DFT results

silicon (100)-(2×1) with a single bromine on each dimer atom, etch step (*Si)2(*SiBr)SiBr + H(g) → Si-H-Si, with the radical bridging the two atoms whose bond has parted (H• breaking the Si-Si back bond), 1.18 nm^2 surface supercell by HSE06-D3(BJ)//r²SCAN+rVV10 with a CCSD(T) cluster correction (remark: not checked against measurements) -> adsorption energy before reaction (negative if bound) -0.02 eV, reaction energy (from the separated reactants to the product) -0.57 eV
adsorbate-free Rh(111), Br atom (bonded to 3 Rh of the surface) of reacted HBr (split into Br (on Rh) and H (on Rh)), surface coverage 1.01 nm⁻² by r²SCAN ΔSCF on r²SCAN+rVV10 geometries (remark: not checked against measurements; other products may be lower) -> core-level Br 3d5/2 binding-energy shift (relative to Br bonded to H in gaseous HBr, after adding the adsorbate-free surface's work function) -3.14 eV, initial-state part of the Br 3d5/2 shift (relative to Br bonded to H in gaseous HBr, after adding the adsorbate-free surface's work function) 1.09 eV, final-state (screening) part of the Br 3d5/2 shift (relative to Br bonded to H in gaseous HBr, after adding the adsorbate-free surface's work function) -4.23 eV
H_i in a-Ga-Zn-O (Ga:Zn = 1:5), sample #4, 150 atoms by DD-PBE0 + transition-state theory with r²SCAN prefactors (remark: a learned potential made the glass; the activation energy is too high, to judge by measurements; the highest saddle's energy is only estimated) -> log10 of the defect's diffusivity in cm²/s (at 100 °C, Fermi level at the conduction band minimum, with trapping at charge -1) -18.3, log10 of the defect's diffusivity in cm²/s (at 200 °C, Fermi level at the conduction band minimum, with trapping at charge -1) -14.7, log10 of the defect's diffusivity in cm²/s (at 300 °C, Fermi level at the conduction band minimum, with trapping at charge -1) -12.4, log10 of the defect's diffusivity in cm²/s (at 400 °C, Fermi level at the conduction band minimum, with trapping at charge -1) -10.8
rhombohedral BaTiO3 in R3m, Cr on Ti's site by HSE06 (remark: this charge state isn't settled) -> distance from the Cr atom to its nearest neighbour, O (charge +2) 1.65 Å, displacement of the Cr atom from the lattice site (charge +2) 0.19 Å, distance from the Cr atom to its nearest neighbour, O (charge +1) 1.72 Å, displacement of the Cr atom from the lattice site (charge +1) 0.17 Å, distance from the Cr atom to its nearest neighbour, O (charge 0) 1.77 Å, displacement of the Cr atom from the lattice site (charge 0) 0.05 Å
Sb/1H-WS₂ free-standing monolayer with one S2 double vacancy, both S atoms of a column removed (one Sb atom) by HSE06+rVV10 on r²SCAN+rVV10 geometries (remark: the same calculation in r2SCAN+rVV10 missed its lab check; a lower state that displaces an atom of the sheet isn't counted) -> binding energy (at its deepest site, against the free atom, positive if bound) 3.07 eV, energy relative to an adatom on the pristine sheet (at its deepest site) -2.79 eV
In-Ga-Zn oxide (amorphous, 10:1:1 metal atomic ratio), O atom (neighbours In at 2.11 Å (which has 5 O), In at 2.23 Å (6 O), In at 2.25 Å (5 O), In at 2.42 Å (5 O); 2.62 Å from the defect) at an O vacancy (charge 0; the missing O was bonded to 3 In; nearest metals In at 1.8 Å, In at 1.8 Å, In at 3.0 Å, In at 3.2 Å and In at 3.5 Å) by HSE06 on r²SCAN geometries (remark: such values missed their lab check; a learned potential made the glass) -> quadrupole coupling C_Q of ¹⁷O 3.91 MHz, field-gradient asymmetry η 0.20
Ir cluster with 3 atoms on Cu(100), energetically best arrangement flat on the substrate by r²SCAN+rVV10 -> shortest Ir-Ir distance within the cluster 2.41 Å, shortest distance to a surface Cu atom 2.45 Å, net Bader charge on the cluster -1.06 e, net Hirshfeld spin moment on the cluster 2.1 μB, adhesion energy against the free cluster frozen in this shape (positive if bound) 10.70 eV
gas-phase ion-pair production with cation rearrangement (e⁻ + SnH₂(SiH₃) → SnH(SiH₃)⁺ + H⁻ + e⁻) by PBE0-D3(BJ)//ωB97X-D3(BJ) (remark: not checked against measurements) -> thermochemical threshold energy at 0 K 8.92 eV